First-principles data

[PBEsol] lutetium zirconium nitride (Lu2ZrN3) in #164: product of resistivity and electron mean free path in the ab plane = 14.35 10⁻¹⁶ Ω m², ρλ along the c-axis = 28.88 10⁻¹⁶ Ω m², isotropic Poisson ratio (VRH) = 0.194, polycrystalline P-wave velocity = 6.379 km/s, aggregate shear-wave velocity VS = 3.932 km/s, Debye temperature ΘD from the average sound velocity = 556.7 K
[r2SCAN] Sc2GaC in R3m: product of resistivity and electron mean free path in the ab plane = 18.90 10⁻¹⁶ Ω m², ρλ along the c-axis = 50.41 10⁻¹⁶ Ω m²
[PBEsol] Ta-Pd compound Ta2Pd in #139: product of resistivity and electron mean free path in the ab plane = 6.252 10⁻¹⁶ Ω m², ρλ along the c-axis = 9.919 10⁻¹⁶ Ω m²
[SOGGA11] W-Pt-Ni compound WPt2Ni in #139: product of resistivity and electron mean free path in the ab plane = 10.05 10⁻¹⁶ Ω m², ρλ along the c-axis = 18.48 10⁻¹⁶ Ω m²
[PBEsol] La-Au-Zn-Sn compound LaAuZn2Sn in #107: product of resistivity and electron mean free path in the ab plane = 14.95 10⁻¹⁶ Ω m², ρλ along the c-axis = 15.75 10⁻¹⁶ Ω m², isotropic Poisson ratio (VRH) = 0.346, polycrystalline P-wave velocity = 3.686 km/s, aggregate shear-wave velocity VS = 1.789 km/s, Debye temperature ΘD from the average sound velocity = 215.4 K
[PBEsol] RhPdZnAl in P4mm: product of resistivity and electron mean free path in the ab plane = 11.79 10⁻¹⁶ Ω m², ρλ along the c-axis = 20.94 10⁻¹⁶ Ω m², isotropic Poisson ratio (VRH) = 0.340, polycrystalline P-wave velocity = 5.446 km/s, aggregate shear-wave velocity VS = 2.682 km/s, Debye temperature ΘD from the average sound velocity = 377.0 K
[r2SCAN] Hf-Pd-Al compound HfPdAl2 in #123, constrained to the HfPdGa2 lattice: product of resistivity and electron mean free path in the ab plane = 12.13 10⁻¹⁶ Ω m², ρλ along the c-axis = 11.93 10⁻¹⁶ Ω m²
[vdW-DF2] fcc Ir in Fm-3m, +1.6% biaxial strain in the (111) plane: product of resistivity and electron mean free path in the ab plane = 3.908 10⁻¹⁶ Ω m², ρλ along the c-axis = 4.102 10⁻¹⁶ Ω m², energy relative to the unstrained structure = 13.19 meV/atom, half-trace of the in-plane stress tensor (compression negative) = 8.122 GPa
[PBEsol] TaTi2InB in P4/mmm: product of resistivity and electron mean free path in the ab plane = 16.77 10⁻¹⁶ Ω m², ρλ along the c-axis = 14.55 10⁻¹⁶ Ω m², isotropic Poisson ratio (VRH) = 0.259, polycrystalline P-wave velocity = 5.693 km/s, aggregate shear-wave velocity VS = 3.249 km/s, Debye temperature ΘD from the average sound velocity = 426.9 K
[optPBE-vdW] TiZnGe in P-6m2: product of resistivity and electron mean free path in the ab plane = 15.32 10⁻¹⁶ Ω m², ρλ along the c-axis = 9.637 10⁻¹⁶ Ω m²
[AM05] hcp Mg in #194: product of resistivity and electron mean free path in the ab plane = 9.710 10⁻¹⁶ Ω m², ρλ along the c-axis = 9.165 10⁻¹⁶ Ω m²
[r2SCAN] CaPdZnGe in R3m: product of resistivity and electron mean free path in the ab plane = 13.49 10⁻¹⁶ Ω m², ρλ along the c-axis = 17.49 10⁻¹⁶ Ω m²
[PBEsol] BaCa2LaNi in P4/mmm: product of resistivity and electron mean free path in the ab plane = 32.47 10⁻¹⁶ Ω m², ρλ along the c-axis = 21.70 10⁻¹⁶ Ω m², isotropic Poisson ratio (VRH) = 0.258, polycrystalline P-wave velocity = 3.506 km/s, aggregate shear-wave velocity VS = 2.002 km/s, Debye temperature ΘD from the average sound velocity = 201.8 K
[PBEsol] barium yttrium oxide (BaY2O2) in #139: product of resistivity and electron mean free path in the ab plane = 30.56 10⁻¹⁶ Ω m², ρλ along the c-axis = 61.24 10⁻¹⁶ Ω m², isotropic Poisson ratio (VRH) = 0.275
[PBEsol] Sr2IrCuC in P4/mmm: product of resistivity and electron mean free path in the ab plane = 57.41 10⁻¹⁶ Ω m², ρλ along the c-axis = 7.933 10⁻¹⁶ Ω m², isotropic Poisson ratio (VRH) = 0.284, polycrystalline P-wave velocity = 4.234 km/s, aggregate shear-wave velocity VS = 2.324 km/s, Debye temperature ΘD from the average sound velocity = 274.7 K
[r2SCAN] Ir-Au compound Ir2Au in #139, constrained to the Ir2Pt lattice: product of resistivity and electron mean free path in the ab plane = 6.417 10⁻¹⁶ Ω m², ρλ along the c-axis = 6.651 10⁻¹⁶ Ω m²
[r2SCAN] Nb2CSb in R-3m: product of resistivity and electron mean free path in the ab plane = 9.157 10⁻¹⁶ Ω m², ρλ along the c-axis = 13.68 10⁻¹⁶ Ω m²
[PBEsol] BaLiCuSi in R3m, on the lattice of BaPdCuSi: product of resistivity and electron mean free path in the ab plane = 16.87 10⁻¹⁶ Ω m², ρλ along the c-axis = 33.71 10⁻¹⁶ Ω m²
[PBEsol] magnesium lanthanum nitride (MgLa2N2) in #139: product of resistivity and electron mean free path in the ab plane = 32.13 10⁻¹⁶ Ω m², ρλ along the c-axis = 11.52 10⁻¹⁶ Ω m², isotropic Poisson ratio (VRH) = 0.246, polycrystalline P-wave velocity = 5.390 km/s, aggregate shear-wave velocity VS = 3.129 km/s, Debye temperature ΘD from the average sound velocity = 388.1 K
[PBEsol] TaVCO in #187: product of resistivity and electron mean free path in the ab plane = 10.62 10⁻¹⁶ Ω m², ρλ along the c-axis = 8.605 10⁻¹⁶ Ω m²
[r2SCAN] Pt2MgGa in P4/mmm, on the lattice of Pt2AgGa: product of resistivity and electron mean free path in the ab plane = 14.22 10⁻¹⁶ Ω m², ρλ along the c-axis = 11.79 10⁻¹⁶ Ω m²
[PBEsol] La-Pd-Ga-Sn compound LaPdGaSn in #160, constrained to the LaPdGaAl lattice: product of resistivity and electron mean free path in the ab plane = 12.74 10⁻¹⁶ Ω m², ρλ along the c-axis = 21.02 10⁻¹⁶ Ω m²
[r2SCAN] Nb-Mo-Cu compound NbMo2Cu in #123: product of resistivity and electron mean free path in the ab plane = 7.464 10⁻¹⁶ Ω m², ρλ along the c-axis = 7.557 10⁻¹⁶ Ω m²
[PBEsol] Ir-In-Sn compound Ir2InSn in #123: product of resistivity and electron mean free path in the ab plane = 17.35 10⁻¹⁶ Ω m², ρλ along the c-axis = 7.585 10⁻¹⁶ Ω m², isotropic Poisson ratio (VRH) = 0.367, polycrystalline P-wave velocity = 4.245 km/s, aggregate shear-wave velocity VS = 1.946 km/s, Debye temperature ΘD from the average sound velocity = 255.2 K
[PBEsol] SrZnCuGe2 in I-4m2: product of resistivity and electron mean free path in the ab plane = 17.03 10⁻¹⁶ Ω m², ρλ along the c-axis = 21.95 10⁻¹⁶ Ω m², isotropic Poisson ratio (VRH) = 0.244, polycrystalline P-wave velocity = 4.569 km/s, aggregate shear-wave velocity VS = 2.660 km/s, Debye temperature ΘD from the average sound velocity = 331.1 K
[r2SCAN] W-Ru-Ir compound WRuIr2 in #123, constrained to the WRuNi2 lattice: product of resistivity and electron mean free path in the ab plane = 9.802 10⁻¹⁶ Ω m², ρλ along the c-axis = 8.859 10⁻¹⁶ Ω m²
[PBEsol] V-Ag-Zn compound VAgZn2 in #123, constrained to the VAgAl2 lattice: product of resistivity and electron mean free path in the ab plane = 10.63 10⁻¹⁶ Ω m², ρλ along the c-axis = 13.89 10⁻¹⁶ Ω m²
[r2SCAN] Pd-Ni-Ga-Al compound PdNiGaAl in #99: product of resistivity and electron mean free path in the ab plane = 7.950 10⁻¹⁶ Ω m², ρλ along the c-axis = 8.687 10⁻¹⁶ Ω m²
[r2SCAN] Ti-Ru-Pd-Ga compound TiRuPdGa in #119, constrained to the ZrRuPdGa lattice (remark: doubtful: two programs disagree under PBEsol): product of resistivity and electron mean free path in the ab plane = 132.5 10⁻¹⁶ Ω m²
[r2SCAN] B2 AlRu, -4.5% [111] uniaxial strain: product of resistivity and electron mean free path in the ab plane = 5.573 10⁻¹⁶ Ω m², ρλ along the c-axis = 5.550 10⁻¹⁶ Ω m², energy relative to the unstrained structure = 33.76 meV/atom, applied uniaxial stress (σ > 0 for tension) = -19.28 GPa
[r2SCAN] Ba-Y-Pt compound BaYPt2 in #123, constrained to the CaYPt2 lattice: product of resistivity and electron mean free path in the ab plane = 11.87 10⁻¹⁶ Ω m², ρλ along the c-axis = 24.88 10⁻¹⁶ Ω m²
[r2SCAN] Nb-Ni-Cu compound NbNi2Cu in #139: product of resistivity and electron mean free path in the ab plane = 19.14 10⁻¹⁶ Ω m², ρλ along the c-axis = 18.08 10⁻¹⁶ Ω m²